First-principles data

| crystal | space group | theory | result |
|---|---|---|---|
| BaSrY₄Cu₂O₁₀ | Pmc2₁ | r²SCAN+U | quadrupole coupling size (Sr) 48.7 MHz; highest NQR line (Sr) 7.87 MHz |
| BaLa₂CuO₅ (barium lanthanum copper oxide) | I4cm | r²SCAN+U | quadrupole coupling size (La) 42.2 MHz; highest NQR line (La) 8.98 MHz; field gradient Vzz (Cu) -20.5 ×10²¹ V/m²; field gradient's asymmetry (Cu) 0.51; quadrupole coupling size (Cu) 109 MHz; highest NQR line (Cu) 56.7 MHz |